DFT results

Compound	System	Method	Remark	Initial-state O 1s binding energy relative to the average for oxygen in the defect-free film [eV]	O 1s binding energy shift in the initial-state approximation, relative to the same atom without the defect [eV]
amorphous oxide of Ga and Zn in the atomic ratio 1:1	O atom (bonded to 2 Ga and 1 Zn; 3.49 Å from the defect) at an O vacancy holding one H (charge +1; as H on metal; the missing O was bonded to 2 Ga and 1 Zn; nearest metals Ga at 1.8 Å, Zn at 2.0 Å, Ga at 3.1 Å, Ga at 3.5 Å and Zn at 3.6 Å)	r2SCAN	not checked against measurements; a learned potential made the glass; without the cell's charged background, about 0.2 eV higher per unit of positive charge; with the core hole its sign may differ	0.20	0.12
amorphous oxide of Ga and Zn in the atomic ratio 5:1	O atom (neighbours Ga at 1.77 Å (which has 4 O), Ga at 1.78 Å (4 O); 2.84 Å from the defect) at an O vacancy (charge +2; the missing O was bonded to 3 Ga; nearest metals Ga at 2.2 Å, Ga at 2.4 Å, Ga at 2.5 Å, Ga at 2.5 Å and Ga at 2.8 Å)	r2SCAN	not checked against measurements; a learned potential made the glass; includes a lasting rearrangement of the glass; without the cell's charged background, about 0.2 eV higher per unit of positive charge; with the core hole its sign may differ	-0.61	-1.15